LaYH2I4 (space group #187)
functional: r²SCAN+rVV10
occupation n_5d per La atom: 2.0
occupation n_4f per La atom: 0.2
VBM-referenced center of mass of the occupied La 4f partial DOS: -1.33 eV
occupation n_4d per Y atom: 1.9
occupation n_1s per H atom: 1.2
VBM-referenced center of mass of the occupied H 1s partial DOS: -2.25 eV